DFT results

hexagonal GaInSe3 (11-20) surface (P61, no. 169) | band alignment (HSE06, as a correction to r²SCAN+rVV10) (remark: about 0.3 eV less on a face of like energy) | HSE06 hole injection barrier from CdTe at the lowest-energy surface 0.69 eV